Calculated properties

[HSE06] La₂O₂Te (lanthanum oxytelluride) (space group #139), ε_[110] = +0.75%, uniaxial: theoretical energy band gap = 2.8 eV
[LDA] Cs₂PbCl₂At₂ (space group #139), at 6 GPa (remark: without LO-TO splitting): ω_max(Γ) = 237 1/cm
[LDA] ordered Mg₀.₂₅Cd₀.₇₅O (space group #139): mean atomic volume = 12 Å^3/atom
[r²SCAN] chalcopyrite magnesium silicon phosphide, ε_[110] = -2%, uniaxial: static dielectric constant κ = 10